Simulation summary

- ZnAuSb (space group P6_3mc), biaxial ε∥ = +3%, (0001) plane: rMS-RPBEl mean density of states in a window of roughly ±0.2 eV centred on EF 0.304 states/eV per atom